{"compound": "hydrogenated amorphous silicon carbon nitride (SiCN:H) with 39 at.% H (model composition Si₃₆N₂₂C₂₈H₅₄)", "system": "reaction Si-N + H2 → Si-H + H-N of one molecule with one Si-N bond, at one 1.77 Å bond picked for a low product, with the attacked Si bonded to 1 H, 1 N and 2 C, and the leaving N to 1 H and 2 Si at angles of 114° and 121° to the bond", "method": "r2SCAN+rVV10", "remark": "the glass is a bond-switching model", "zero-point vibrational energy correction for the pre-reactive complex with respect to the separated molecule and glass [eV]": 0.03, "zero-point energy correction to the transition-state energy relative to the free gas and the empty glass [eV]": 0.12, "zero-point vibrational energy correction to the reaction energy (isolated molecule and bare glass as reactants) [eV]": 0.26}